DFT results

At the vdW-DF-cx level, In substituting for Sn (next to 4 S and 2 Se) in HfSnS2Se2 in C2/m (1 in 4) (remark: doubtful: the moment doesn't fit the electron count, so bands are partly filled on this k-mesh) shows a net magnetic moment of the simulation cell (spin only) of 0.781 μB and a largest atomic spin magnetic moment of 0.129 μB.

At the DFT-PBEsol level, O substituting for F (next to 1 Ga) in MgAg2GaF7 in Imma (1 in 28) shows a net magnetic moment of the simulation cell (spin only) of 1 μB and a largest atomic spin magnetic moment of 0.279 μB.

According to DFT (r2SCAN), Co substituting for Ag in Ag2MnSnS4 in I-42m (1 in 8) has a net magnetic moment of the simulation cell (spin only) of 22.05 μB and a largest atomic spin magnetic moment of 4.319 μB.

At the DFT (r2SCAN) level, Cu_Se (site 1 of 2) in ε-indium monoselenide (1 of 16 replaced) (remark: doubtful: the moment doesn't fit the electron count, so bands are partly filled on this k-mesh) shows a net magnetic moment of the simulation cell (spin only) of 0.778 μB and a largest atomic spin magnetic moment of 0.093 μB.

According to DFT (r2SCAN), neutral v_Al (site 4 of 6) in monoclinic Al6NP4As in Pm (cell size N_atoms = 48) (remark: doubtful: the moment doesn't fit the electron count, so bands are partly filled on this k-mesh) has a net magnetic moment of the simulation cell (spin only) of 1.963 μB and a largest atomic spin magnetic moment of 0.374 μB.

At the DFT (r2SCAN) level, neutral O_i in tetragonal CdFe2O4 (cadmium ferrite) in I41/amd (cell size N_atoms = 28) shows a net magnetic moment of the simulation cell (spin only) of 0.000 μB and a largest atomic spin magnetic moment of 4.032 μB.

According to DFT-PBEsol, neutral v_Br (site 2 of 2) in monoclinic K4HClBr2 in P2/m (cell size N_atoms = 32) has a net magnetic moment of the simulation cell (spin only) of 1 μB and a largest atomic spin magnetic moment of 0.018 μB.

At the r2SCAN+D4 level, Sb_Te (site 2 of 2) in rhombohedral ordered Ba0.5Sr0.5Te in R3m (1 of 14 replaced) shows a net magnetic moment of the simulation cell (spin only) of 1 μB and a largest atomic spin magnetic moment of 0.535 μB.

At the DFT-PBEsol level, neutral v_Sb (8-fold site) in tetragonal KMg4Sb3 in P4/mmm (cell size N_atoms = 32) (remark: doubtful: the moment doesn't fit the electron count, so bands are partly filled on this k-mesh) shows a net magnetic moment of the simulation cell (spin only) of 0.500 μB and a largest atomic spin magnetic moment of 0.018 μB.

At the DFT-PBEsol level, a neutral Si vacancy (next to 3 Co and 6 V) in VCoSi in P-62m (27-atom cell) (remark: doubtful) shows a net magnetic moment of the simulation cell (spin only) of 5.594 μB.

According to LDA (VWN), Mn substituting for Si (site 2 of 4) in 8H-SiC in P63mc (12.5% Mn) (remark: doubtful: the moment doesn't fit the electron count, so bands are partly filled on this k-mesh) has a net magnetic moment of the simulation cell (spin only) of 2.037 μB and a largest atomic spin magnetic moment of 1.932 μB.

According to r2SCAN+D4, Ga_Mg in rhombohedral K2MgC2O6 in R-3m (1 of 4 replaced) has a net magnetic moment of the simulation cell (spin only) of 1 μB and a largest atomic spin magnetic moment of 0.356 μB.

According to r2SCAN+rVV10, In_Cu (site 2 of 3) in gamma-copper molybdate in P-1 (1 of 6 replaced) has a net magnetic moment of the simulation cell (spin only) of 4 μB and a largest atomic spin magnetic moment of 0.620 μB.

At the B3LYP level, a neutral Be vacancy in BeCu2I4 in I-42m (35-atom cell) (remark: doubtful) shows a net magnetic moment of the simulation cell (spin only) of 2 μB.

At the DFT (r2SCAN) level, Hg substituting for Ag (8-fold site) in Ag2ZnAlF7 in Imma (1 in 8) shows a net magnetic moment of the simulation cell (spin only) of 1 μB and a largest atomic spin magnetic moment of 0.401 μB.

According to B3LYP, Na_Mo in 2H-molybdenum disulphide in P63/mmc (1 of 18 replaced) has a net magnetic moment of the simulation cell (spin only) of 1 μB and a largest atomic spin magnetic moment of 0.161 μB.